We ran r2SCAN+rVV10 on polar Pca2₁ orthorhombic ZrO2 (film orientation (111), biaxial strain ε = +1%) and found that its ⟨Z*⟩ of Zr is 5.38 e and its ⟨Z*⟩ of O is -2.69 e.
We ran r2SCAN on an O atom (bonded to 1 In, 1 Ga and 1 Zn; 3.69 Å from the defect) at an O vacancy (charge +2; the missing O was bonded to 2 In, 1 Ga and 1 Zn; nearest metals Zn at 1.9 Å, Ga at 2.0 Å, In at 2.3 Å, In at 3.1 Å and In at 3.6 Å) in low-density non-crystalline InGaZnO4 (mass density 5.24 g/cm³) (remark: such values missed their lab check; a learned potential made the glass; includes a lasting rearrangement of the glass) and found that its ¹⁷O QCC (C_Q) is 4.12 MHz and its quadrupolar asymmetry is 0.26.
When the reaction Si-H + H2 → Si-H + H2 of one molecule with one Si-H bond in a-Si:H supercell of composition H12Si108 (hydrogen atomic fraction 10%) (at one 1.5 Å bond picked for a low transition state, with the attacked Si bonded to 1 H and 3 Si, and the leaving H to 1 Si) is calculated with PBE0-D3(BJ) on r2SCAN+rVV10 geometries (remark: not checked against measurements; a learned potential made the glass; some cells of the glass have a lower form), the reactant complex energy with respect to the isolated molecule and the empty glass is 1.10 eV.
We ran PBEsol ΔSCF on HSE06 geometries on a Ge atom (bonded to 2 N at 1.87 to 1.88 Å and 2 Ge at 2.46 to 2.57 Å; 0.8 Å into the Ge from the interface) in a stack of nitrogen-containing GeO2 on the (001) surface of germanium (remark: atoms' shifts narrowly missed their lab check; one small model of the interface) and found that its ΔE_B(Ge 2p) referenced to the average line position inside the germanium is 0.61 eV, its Ge 2p binding-energy shift in the initial-state approximation, referenced to the mean line inside the germanium is 0.25 eV and its screening contribution to the Ge 2p binding energy shift relative to the average in the interior of the Ge layer is 0.36 eV.
We ran ωB97M-V//ωB97X-D3(BJ) on the breakup of the free negative ion CHCl⁻ into CCl⁻ and H fragments (remark: not checked against measurements) and found that its E_diss at 0 K is 3.38 eV.
When an O atom (bonded to 2 Ga and 2 Zn; 3.23 Å from the defect) at interstitial H (charge +1; as a hydroxyl; nearest metals Ga at 2.4 Å, Zn at 2.5 Å, Zn at 2.6 Å, Zn at 3.1 Å and Ga at 3.2 Å) in amorphous In-Ga-Zn oxide (In:Ga:Zn = 5:1:3) is calculated with HSE06 on r2SCAN geometries (remark: such values missed their lab check; a learned potential made the glass; includes a lasting rearrangement of the glass), the ¹⁷O QCC (C_Q) is 3.47 MHz.
When an adlayer of CN on Cu(111) (0.9 nm² cell) is calculated with rev-vdW-DF2, the E_f/adsorbate (mean) at 1.1 per nm², gas references CH4, NH3 and H2 is 2.72 eV, the E_f/adsorbate (mean) at 4.4 per nm², gas references CH4, NH3 and H2 is 2.80 eV, the E_f/adsorbate (mean) at 5.5 per nm², gas references CH4, NH3 and H2 is 2.84 eV, the E_f/adsorbate (mean) at 8.9 per nm², gas references CH4, NH3 and H2 is 3.02 eV and the E_f/adsorbate (mean) at 10.0 per nm², gas references CH4, NH3 and H2 is 3.18 eV.
When the gas-phase reaction Ta(iPr)Cl4 → TaCl4 + iPr is calculated with a collision-limit estimate on r2SCAN-D4//PBE0-D3(BJ) (remark: not checked against measurements), the log10 of the upper-bound first-order rate constant (s⁻¹) in the high-pressure limit at 200 °C is -0.6, the log10 of the upper-bound first-order rate constant (s⁻¹) in the high-pressure limit at 300 °C is 2.9 and the log10 of the upper-bound first-order rate constant (s⁻¹) in the high-pressure limit at 400 °C is 5.3.
When a Zr atom (bonded to 4 Cl, and to F and O of the surface) of intact adsorbed ZrCl4 on amorphous Al2O3 surface at a coverage of 7.2 F atoms per nm² (coverage = 0.90/nm2) is calculated with HSE06 ΔSCF on r2SCAN+rVV10 geometries (remark: not checked against measurements; one small patch, and a learned potential made the glass; the surface is metastable, as it has a lower form; a bond of the surface opens; less sure for a transition metal in a compound), the Zr 3d5/2 BE shift from Zr with 4 bonded Cl neighbors in ZrCl4 vapor is -0.48 eV.
When atomic F adsorbed on Si-terminated Mo3Si(110) is calculated with rev-vdW-DF2 (remark: this method missed its lab check on binding energies), the G_ads (harmonic), 10 Pa, 200 °C is -4.09 eV, the G_ads (harmonic), 10 Pa, 300 °C is -3.88 eV and the G_ads (harmonic), 10 Pa, 400 °C is -3.68 eV.
We ran r2SCAN+rVV10//rev-vdW-DF2 on the reaction RuCl4* + SiH3* → RuCl3* + SiH3Cl* on Ru/Si-terminated CsCl-type RuSi(110) (remark: this method puts whole depositions too far uphill) and found that its reaction energy relative to isolated adsorbed species, without coadsorbate interactions is -0.36 eV.
We ran B3LYP-D4/C-PCM with no outer waters on [Sr(C2H3O2)(H2O)8]+ (solvent: water) (capped square antiprismatic, singlet, ligand bound by 1 carboxyl O; ligand, in any protonation state: acetate) and found that its highest normal-mode frequency (harmonic) is 3850 cm-1.
When the reaction ZnCl* → Zn* + Cl* on Rh(111) is calculated with RPBE//rev-vdW-DF2 (remark: this method puts whole depositions too far uphill), the reaction energy relative to isolated adsorbed species, without coadsorbate interactions is 0.29 eV.
When Al adatom on the Mo(321) surface with an initial Al areal density of 5.4 nm⁻² (lateral cell area: 1.11 nm²) is calculated with rev-vdW-DF2 (remark: this method missed its lab check on clean surfaces), the formation energy with respect to Al(s) is -0.65 eV and the change in E_ads with respect to the pristine surface (positive = less strongly bound) is 0.64 eV.
We ran scalar-relativistic LDA on the isolated neutral Na–Ge diatomic system (lowest state found, referenced to the free atoms) (remark: not checked against measurements) and found that its energy relative to the separated atoms at R = 0.45 Å is 953.0 eV, its energy relative to the separated atoms at R = 0.5 Å is 701.8 eV, its energy relative to the separated atoms at R = 0.6 Å is 409.7 eV, its energy relative to the separated atoms at R = 0.7 Å is 248.1 eV, its energy relative to the separated atoms at R = 0.8 Å is 147.7 eV and its energy relative to the separated atoms at R = 0.9 Å is 88.82 eV.
When a Zn atom (with a share of the trapped electrons; neighbours O at 1.93, 2.00 and 2.07 Å; nearest metal Ga at 2.33 Å; 2.52 Å from the defect) at interstitial H (charge -1; as a hydroxyl; nearest metals Ga at 2.5 Å, Zn at 2.5 Å, Ga at 2.6 Å, In at 3.0 Å and Zn at 3.4 Å) in amorphous In-Ga-Zn oxide (In:Ga:Zn = 1:3:2) is calculated with r2SCAN (remark: such values missed their lab check; a learned potential made the glass; metals trap two of the electrons, and in HSE06 such forms are almost never as stable as charge +1), the ⁶⁷Zn quadrupole coupling C_Q (eQV_zz/h) is -17.7 MHz and the quadrupolar asymmetry is 0.84.